Simulation summary

BaNdGaO4 in P212121, Ga vacancy | r²SCAN with HSE06 band edges (remark: further charges may be stable; 4f levels left out) | trap level Et − Ev (−3/−2): 1.87 eV | trap depth Ec − Et (−3/−2): 3.61 eV
TiSiO4 (titanium orthosilicate) in #216, Al substituting for Ti | DD-RSH-CAM (remark: further charges may be stable) | trap level Et − Ev (−1/0): 3.47 eV | trap depth Ec − Et (−1/0): 6.01 eV
BaAu2SnS4 in #20, N substituting for S, Wyckoff position 8c at (0.22, 0.32, 0.01) | HSE06 (remark: further charges may be stable) | trap level Et − Ev (−1/0): 0.23 eV | trap depth Ec − Et (−1/0): 1.24 eV
Fe0.5Co0.5Si in P213, random alloy | r²SCAN | average first-neighbour Fe–Fe interatomic distance: 2.72 Å | average Fe–Co bond length: 2.71 Å | average Fe–Si bond length: 2.36 Å | average first-neighbour Co–Co interatomic distance: 2.69 Å | average Co–Si bond length: 2.37 Å
CeHf3O8 in #2, Hf vacancy defect, Wyckoff position 2i (0.23, 0.71, 0.99) | r²SCAN with HSE06 band edges (remark: further charges may be stable) | number of unpaired electrons in the +2 charge state: 0.00 | number of unpaired electrons in the +1 charge state: 1 | number of unpaired electrons in the 0 charge state: 0.00 | number of unpaired electrons in the -1 charge state: 1 | number of unpaired electrons in the -4 charge state: 0.00
Ruddlesden-Popper dibarium stannate in #139, Ba vacancy defect, growth conditions most conducive to defect formation | r²SCAN with HSE06 band edges | formation energy with the Fermi level at midgap: 1.80 eV
NiMnP2O7 in C2, (20-1) surface, ending in O over O, half a plane of NiMnP2O2 and O | r²SCAN+U | filled surface-state level above Ev: 0.16 eV | depth of empty surface states below the conduction band minimum: 0.84 eV | mean tensile surface stress (τ11 + τ22)/2: 0.5 N/m
Pr11Ni4In9(100) in #65, outermost layer 2 In (out of Ni2In2), subsurface 2 Pr, Pr, 2 Ni (out of Ni2In2) and 2 In | r²SCAN | E_vac − EF: 3.53 eV
Sr2Bi2O7 in Imma, interstitial Bi | r²SCAN with HSE06 band edges (remark: further charges may be stable) | E_ZPL (electron capture, initial charge +5): 0.84 eV | Franck–Condon shift for electron capture at charge +5: 0.29 eV | mean energy of the phonons coupled to electron capture by a center of charge +5: 57 meV | lower bound on the Huang–Rhys factor S for electron capture in charge state +5: 5.1 | classical NMP barrier (e⁻ capture, initial charge state +5): 0.26 eV | photoluminescence peak energy for radiative recombination of a conduction-band electron with the defect in charge state +5: 0.55 eV
La2CuAl7(112) in #99, outermost layer a half-occupied layer of Al, subsurface CuAl and, on the other side, outermost layer a half-occupied layer of Al, subsurface Al and La2Al4 | r²SCAN | γ_avg: 1.11 J m⁻² | average isotropic surface stress (positive = tensile): 1.2 N/m
AlB2-type molybdenum diboride(0001), outermost layer Mo, subsurface 2 B | r²SCAN | E_vac − EF: 4.56 eV
Cd3(AsO4)2 (cadmium orthoarsenate) in #14, O vacancy defect, reduced coordinates (0.12, 0.56, 0.11), position 4e | r²SCAN with HSE06 band edges (remark: further charges may be stable) | 300 K emission peak width (FWHM) for capture of a CBM electron by the +1 charge state: 0.64 eV